Calculated properties

formula, space group, theory, result, lab value
V2PoO7, F222, r2SCAN, magnetic moment per atom 0.0 Bohr magnetons per atom, -
monoclinic Ag2Te, -, PBEsol, heat of formation 0.0 eV/atom, "formation enthalpy -36 kJ/mol (monoclinic, 298 K)"